First-principles data

Within HSE, Cs2LaNO11Th5 (space group Pm, no. 6) is found to have a volumetric mass density of 8.36 g/cm³. Within r²SCAN, Ag2GaO3 (space group C2/m, no. 12) is found to have a volumetric mass density of 7.48 g/cm³ and an E_coh of 3.81 eV/atom. As2GeMn3 (space group P63/mmc, no. 194) was studied in r²SCAN, where its volumetric mass density equals 6.27 g/cm³, its decomposition energy (negative if stable) equals 18 meV atom⁻¹, its E_coh equals 3.56 eV/atom and its density of states at the Fermi level equals 0.44 per eV per atom. Within r2SCAN+rVV10, As4BaMo16Ta18 (space group P4/mmm, no. 123) is found to have a volumetric mass density of 12.58 g/cm³, a decomposition energy (negative if stable) of 25 meV atom⁻¹, an E_coh of 6.99 eV/atom and a density of states at the Fermi level of 0.54 per eV per atom. Within r²SCAN, Be2H6Ru (space group C2/m, no. 12) is found to have a volumetric mass density of 2.97 g/cm³, a decomposition energy (negative if stable) of 31 meV atom⁻¹ and an E_coh of 3.21 eV/atom. Be2Co3U (space group P6/mmm, no. 191) was studied in r²SCAN, where its volumetric mass density equals 10.19 g/cm³, its decomposition energy (negative if stable) equals 25 meV atom⁻¹, its E_coh equals 4.68 eV/atom and its density of states at the Fermi level equals 0.57 per eV per atom. Ca5O15Ta4 (space group P-3m1, no. 164) was studied in r²SCAN, where its volumetric mass density equals 6.33 g/cm³ and its E_coh equals 6.78 eV/atom. Within r²SCAN, AlO8SiV4 (space group F-43m, no. 216) is found to have a volumetric mass density of 4.62 g/cm³, a decomposition energy (negative if stable) of -4 meV atom⁻¹, an E_coh of 6.28 eV/atom and a density of states at the Fermi level of 0.12 per eV per atom. calcium ferrite-type magnesium aluminium oxide (space group Pnma, no. 62) was studied in r²SCAN, where its volumetric mass density equals 3.96 g/cm³, its decomposition energy (negative if stable) equals 91 meV atom⁻¹ and its E_coh equals 6.06 eV/atom. Experimentally, MgAl2O4 (Fd-3m) has a cohesive energy of 6.101 eV per atom. Experimentally, MgAl2O4 (spinel, Fd-3m) has a density of 3.6 g/cm³ (296 K). double perovskite Ba2CaO6Te was studied in r²SCAN, where its volumetric mass density equals 6.01 g/cm³, its decomposition energy (negative if stable) equals -93 meV atom⁻¹ and its E_coh equals 5.18 eV/atom. Experimentally, it has a density of 6.04 g/cm³ (perovskite-type, X-ray density). ordered Ba0.5Sr0.5Bi3 (space group Fm-3m, no. 225) was studied in r2SCAN+rVV10, where its volumetric mass density equals 9.46 g/cm³, its decomposition energy (negative if stable) equals 47 meV atom⁻¹, its E_coh equals 2.96 eV/atom and its density of states at the Fermi level equals 0.50 per eV per atom. Within r²SCAN, ordered W0.75Mo0.25C (space group P63/mmc, no. 194) is found to have a volumetric mass density of 13.94 g/cm³, a decomposition energy (negative if stable) of 147 meV atom⁻¹, an E_coh of 7.52 eV/atom and a density of states at the Fermi level of 0.42 per eV per atom.